Simulation summary

PBEsol run on orthorhombic NbMoTi2O8 in C222 finished: magnetization M = 0.2 Bohr magnetons per atom
WC run on rocksalt PuSb(001), 6.2 Å slab finished: magnetization M = 2.5 Bohr magnetons per atom
HSE06 run on rhombohedral LiUO3 in R3c finished: magnetization M = 0.2 Bohr magnetons per atom
r2SCAN run on tetragonal Co2AlSi(110) in P4/mmm, 3.8 Å slab (remark: doubtful) finished: magnetization M = 0.5 Bohr magnetons per atom
r2SCAN run on FePd2Au in P4/mmm, (110) surface, 5.9 Å film finished: magnetization M = 1.0 Bohr magnetons per atom
LDA run on tetragonal MgY2CrB in P4/mmm finished: magnetization M = 0.4 Bohr magnetons per atom
HSE12s run on tetragonal Cs2MoOCl5(100) in I4mm, 14.3 Å slab finished: magnetization M = 0.1 Bohr magnetons per atom
HSEsol run on monoclinic Co2PtNi2(001) in C2/m, 12.1 Å slab (remark: doubtful: the run may have ended in a false, metastable or unconverged electronic or spin state) finished: magnetization M = 1.3 Bohr magnetons per atom
PBEsol run on IrCoGa2 in P4/mmm, (110) surface, 6.3 Å film finished: magnetization M = 0.1 Bohr magnetons per atom
TM run on Cu4MnTe4 in I-42m finished: magnetization M = 0.4 Bohr magnetons per atom
HSE12 run on tetragonal Fe5Pt2Pd2Ni(110) in P4mm, 5.6 Å slab finished: magnetization M = 1.9 Bohr magnetons per atom
HSE03 run on tetragonal USbTe(100) in P4/nmm, 6.4 Å slab finished: magnetization M = 0.8 Bohr magnetons per atom